[DFT-r2SCAN] Ta3GeC (Cmcm): product of resistivity and electron mean free path along the least favourable axis = 23.6 ×10⁻¹⁶ Ω m²